Calculated properties

At the HISS level, strontium iron niobate (C2/m, #12) (-1.2% uniaxial strain along [010]) (remark: not the ground state) shows a volume of 12.2 Å³/atom.
According to DFT-r2SCAN, ordered K0.5Rb2.5CuBr2 (C2/m, #12) (remark: doubtful) has an average electron effective mass of 0.76 m_0.
At the DFT-HSE06 level, Al3 Fe3 Si1 (R-3m, #166) shows a ΔE_f of 0.18 eV per atom.
At the DFT-r2SCAN level, Br4 Hg1 Pb1 Tl2 (C2/m, #12) (-0.5% biaxial strain in the (100) plane) shows a distance from mercury to the furthest atom in its first coordination sphere of 3.838 Å and an out-of-plane strain ε_⊥ for the (100) orientation of 0.798 %.
According to MACE-MPA-0 (machine-learned potential), Hf3NbO8 (Cmmm) (-2% uniaxial strain along [001]) has an energy difference ΔE with respect to the unstrained lattice of 2.824 meV/atom and a uniaxial stress σ (positive in tension) of -4.147 GPa.
According to DFT-PBEsol, LaScPtCoZn4 (Amm2) has a ΔE_f of -0.40 eV per atom.
According to DFT-r2SCAN, ordered HfAuAl1.5Ga0.5 (Fmmm, #69) has a density of electronic states g(E) within roughly 0.2 eV on either side of the Fermi level of 0.359 states/eV per atom.
According to DFT-r2SCAN, Ir1 Sr2 Zn1 (P21/m, #11) has an average Ir-site bond length (2 nearest neighbors) of 2.506 Å.
At the rev-vdW-DF2 level, BrF5 (Cmc21) shows an average electron effective mass of 1.70 m_0.
At the DFT-r2SCAN level, In2Al3PAs4 (Imm2) shows an average electron effective mass of 0.12 m_0.
According to DFT-r2SCAN, Ag2 Co1 Cu3 Sn2 (Pm, #6) (at 6 GPa) has a distance from silver to the furthest atom in its first coordination sphere of 3.059 Å and a (V − V_0)/V_0 of -4.472 %.
At the DFT-r2SCAN level, Cd6 S2 Se3 Te1 (Pm, #6) shows an a of 7.489 Å, a cell length b of 4.335 Å, a lattice constant c of 10.60 Å, a density of 5.324 g/cm³, an average nearest-neighbor distance ⟨d_NN⟩ of 2.611 Å and a conventional unit-cell parameter β of 90.22 degrees.
According to DFT-PBEsol, germanium diselenide (P41212, #92) has a hole eff. mass (directional harmonic avg.) of 0.594 m_0.
At the DFT-HSE06 level, Mn1 Ni3 S4 (P-43m, #215) shows a calculated E_g of 0.00 eV.
According to HSE06+D3(BJ), C10H24P2O4 (C2/m, #12) has a calculated min. direct gap of 5.051 eV.
According to rev-vdW-DF2, ordered TiSe0.25S0.75Te (Cm, #8) has a calculated E_g of 0.00 eV.
According to DFT (LDA), Ge3 S1 Se3 Te2 (P3m1, #156) (-2.4% biaxial strain in the (0001) plane) has a calculated E_g of 0.00 eV.
According to SevenNet-0 (machine-learned potential), ordered HfGe0.5Si0.5O4 (I-4, #82) has a volume of 10.2 Å³/atom.
According to r2SCAN+rVV10, Co1 In1 Pd4 (Cmmm, #65) has a ΔE_f of -0.26 eV per atom.
At the DFT-PBEsol level, Au4 Bi2 Ca1 (R-3m, #166) shows a volume of 23.6 Å³/atom.
At the LAK level, Se4 Si1 Zr1 (I41/a, #88) (remark: doubtful: it includes the strain energy of another functional's geometry) shows a ΔE_f of -0.68 eV per atom.
At the HSE06+D3(BJ) level, YHI2 (P63/mmc) shows a calculated min. direct gap of 3.919 eV.
According to PET-OMat-S (machine-learned potential), In6 N1 P2 Sn6 (C2/m, #12) (remark: without LO-TO splitting) has a highest-frequency Γ mode without LO–TO splitting of 240 cm^-1.
At the PBE0@PBE level, Hg3Mg5S7Se (P3m1) (+1% biaxial strain in the (0001) plane) shows a calculated min. direct gap of 2.189 eV.
At the MACE-MPA-0 (machine-learned potential) level, Co1 Mn1 P1 (P4/nmm, #129) shows a ΔE_f of -0.56 eV per atom.
According to DFT-HSE06, Cs2TlCl5 (I4mm) (+0.75% uniaxial strain along [110]) has a strain averaged over the two transverse directions of -0.270 %.
According to MACE-MPA-0 (machine-learned potential), Fe1 Rh1 Tl1 Zr1 (F-43m, #216) has a Voigt–Reuss–Hill shear modulus of 45.99 GPa, an E_Hill of 124.0 GPa, a C11 of 157.6 GPa, a C12 of 124.9 GPa, a C44 of 89.08 GPa and a Poisson's ratio ν_H in the Hill approximation of 0.348.
At the HSE06+D3(BJ) level, C8H8BrNSe2 (P21) shows a calculated E_g of 2.03 eV.
According to DFT (LDA), Xe (Im-3m) (at 0.5 GPa) has a median ħω of optical transitions of 9.660 eV.
According to DFT-r2SCAN, ordered TaW0.5Mo0.5N2 (P3m1, #156) has a calculated E_g of 0.00 eV.
According to r2SCAN+rVV10, MoW3Te8 (Imm2) (+1% biaxial strain in the (010) plane) has an energy difference ΔE with respect to the unstrained lattice of 2.429 meV/atom and a mean in-plane stress σ_∥ (positive = tensile) of 1.537 GPa.
According to DFT-PBEsol, Co1 Mo1 Ru3 Ti3 (P4mm, #99) (+3% biaxial strain in the (100) plane, other dimensions held) has an average nearest-neighbor distance ⟨d_NN⟩ of 2.653 Å, a minimum distance from Ru to its nearest neighbors of 2.659 Å and a distance from ruthenium to the furthest atom in its first coordination sphere of 3.299 Å.